First-principles data

substitutional Ti on the Mo site in freestanding 2H-MoSe2 monolayer was studied in HSE06 (remark: not checked against measurements), where its formation energy for charge state q = 0, with μ_Ti from hexagonal close-packed Ti and μ_Mo from body-centered cubic Mo equals -0.30 eV.

MoO2(C2H4)Cl* dissociation into MoO2Cl* and C2H4* on Mo(110) was studied in r²SCAN+rVV10//rev-vdW-DF2 (remark: the same calculation in rev-vdW-DF2 missed its lab check), where its transition-state energy relative to the adsorbed reactant equals 0.98 eV.

Within ωB97M-V//r²SCAN+rVV10, the reaction Hf(NMe2)4 → Hf(NMe2)3* + NMe2* (dissociative adsorption) on clean (110) surface of GaAs (periodic surface cell, 1.35 nm²) (remark: r2SCAN+rVV10 missed its lab check on barriers; the saddle may be that of another motion) is found to have a transition-state energy relative to the adsorbed state of 1.01 eV, a ΔE‡ measured from the infinitely separated reactants of -1.21 eV, a reverse activation barrier E_a(rev) of 0.10 eV and an overall kinetic barrier (largest cumulative energy climb between any state and a later one) of 1.01 eV.

A surface Co atom (bonded to H and 9 Co, and to As of the adsorbate; 0.1 Å above the adsorbate-free surface's top heavy atom) beside reacted AsH3 (split into As (on Co) and 3 × H (on Co)) on clean Co(0001) surface (adsorbate coverage of 1.19 per nm²) was studied in PBEsol ΔSCF on r²SCAN+rVV10 geometries (remark: its lab check passed, but had no case like this; its calibration, in a metal, may not carry over; other products may be lower; about the mean of a spin-split line), where its Co 2p3/2 core-level binding energy relative to E_F (calibrated against one experimental peak) equals 778.20 eV.

Within B2GP-PLYP-D3(BJ)//ωB97X-D3(BJ), gaseous AlCl2(NHMe) (name: dichloro(methylamido)aluminium) is found to have a vertical ionization energy of 9.52 eV.

Within transition-state theory on HSE06-D3(BJ)//r²SCAN+rVV10, the reaction Cl* + H* → HCl(g) (recombinative desorption) at the two atoms of one dimer (Si-Cl and Si-H) on otherwise clean Si0.75Ge0.25(001)-2×1 (2.41 nm² cell) (remark: r2SCAN+rVV10 missed its lab check on barriers; a higher saddle may lie on the way; one random arrangement of the alloy; the products lie above the transition state; the saddle may be that of another motion; the surface rearranged as it relaxed) is found to have a log10 of the rate constant in s⁻¹ at 400 °C of -3.9, a log10 of the rate constant in s⁻¹ at 600 °C of 0.4, a log10 of the rate constant in s⁻¹ at 800 °C of 3.0 and a log10 of the rate constant in s⁻¹ at 1000 °C of 4.9.

The reaction AlEt3 → AlEt2* + Et* (AlEt3 = triethylaluminium) at a full inhibitor layer of (dimethylamino)trimethylsilane (bound by SiMe3(NMe2) → SiC5H14N* + ½ H2; 1.9 per nm²), less one molecule per cell, on clean Ru(0001) surface (lateral cell area 1.57 nm², under 10 Pa of gas) was studied in transition-state theory on optB88-vdW//r²SCAN+rVV10 (remark: not checked against measurements; other bonds change too; with estimated vibrations), where its base-10 logarithm of the reverse rate coefficient in s⁻¹ at 250 °C equals 10.0.

An O atom (bonded to 1 In, 1 Ga and 2 Zn; 3.32 Å from the defect) at an O vacancy (charge 0; the missing O was bonded to 3 In and 1 Ga; nearest metals Ga at 1.4 Å, In at 1.9 Å, In at 2.2 Å, In at 2.6 Å and Ga at 3.4 Å) in InGaZnO4 (amorphous) was studied in r2SCAN (remark: not checked against measurements; a learned potential made the glass; with the core hole its sign may differ), where its initial-state contribution to the O 1s binding energy shift from the average over O atoms in the defect-free film equals 0.17 eV and its initial-state O 1s core-level shift (CLS) from the same atom's binding energy in the pristine structure equals 0.14 eV.

the gas-phase dissociative ionization e⁻ + Zr(vinyl)Cl3 → ZrCl3 + C2H3⁺ + 2 e⁻ was studied in B2GP-PLYP-D3(BJ)//ωB97X-D3(BJ) (remark: not checked against measurements), where its thermochemical onset at 0 K equals 12.03 eV.

Within PBE0-D3(BJ), the gas-phase reaction Al(NMe2)(OiPr)2 → Al(NMe2)(OiPr) + OiPr (remark: not checked against measurements) is found to have a ΔH_diss(298 K) of the bond of 457.4 kJ mol⁻¹ and a ΔrS(298 K, 1 bar) of 194 J/(mol K).

the aqueous reaction CH3C(O)OOH + H14OSi9 (SMILES O[Si]12[SiH2][SiH]3[SiH2][SiH]([SiH2][SiH]1[SiH2]3)[SiH2]2) → CH3COOH + H14O2Si9 (SMILES O[Si]12O[SiH]3[SiH2][SiH]([SiH2][SiH]([SiH2]3)[SiH2]1)[SiH2]2) (1 M undissociated species in pure water, implicit solvent only) was studied in r²SCAN-D4/SMD//B3LYP-D4 (remark: checked against only a few measurements), where its change in Gibbs energy on reaction at 25 °C equals -490.1 kJ mol⁻¹.

the gas-phase dissociation CdCl2⁻ → CdCl + Cl⁻ was studied in ωB97M-V//ωB97X-D3(BJ) (remark: not checked against measurements), where its dissociation energy D_0 equals 1.87 eV.

Within r2SCAN, an O atom (bonded to 1 In, 1 Ga and 1 Zn; 3.62 Å from the defect) at interstitial H (charge +1; as a hydroxyl; nearest metals Zn at 2.5 Å, In at 2.5 Å, Zn at 2.8 Å, In at 2.8 Å and Zn at 2.8 Å) in amorphous mixed oxide of indium, gallium and zinc in the atomic proportions 1:3:6 (remark: not checked against measurements; a learned potential made the glass; without the cell's charged background, about 0.2 eV higher per unit of positive charge; with the core hole its sign may differ) is found to have an initial-state contribution to the O 1s binding energy shift from the average over O atoms in the defect-free film of 0.39 eV and an initial-state O 1s core-level shift (CLS) from the same atom's binding energy in the pristine structure of -0.25 eV.

HfI4 adsorbed on a full inhibitor layer of pyridine (bound by pyridine → C5H4N* + ½ H2; 4.7 per nm²) on clean Cu(111) surface (simulation cell cross-section 1.48 nm²) was studied in transition-state theory on rev-vdW-DF2//r²SCAN+rVV10 (remark: not checked against measurements; with estimated vibrations), where its decadic logarithm of the molecular desorption rate constant in s⁻¹ at 150 °C equals 12.3.

An O atom (bonded to 3 Ga; 3.46 Å from the defect) at an O vacancy (charge 0; the missing O was bonded to 3 Ga; nearest metals Ga at 1.2 Å, Ga at 1.9 Å, Ga at 2.5 Å, Ga at 3.3 Å and Ga at 3.4 Å) in amorphous Ga2O3 was studied in HSE06 on r²SCAN geometries (remark: such values missed their lab check; a learned potential made the glass; includes a lasting rearrangement of the glass), where its C_Q (e²qQ/h) of ¹⁷O equals 6.40 MHz.

Within DLPNO-CCSD(T)/CBS//B3LYP-D4 plus ωB97M-V/SMD solvation, the aqueous cleavage of the Si-O bond of SiH2(OH)-OSiH3 (a cluster model of hydrogen silsesquioxane) by F⁻ (3 further explicit waters, etchant at 1 mol/L, associative path) (remark: this method missed its lab check; the change with temperature is unreliable; rough, as its top isn't a saddle) is found to have a log10 of the Eyring rate constant per bond (s⁻¹) at 80 °C and 1 M etchant of 1.5.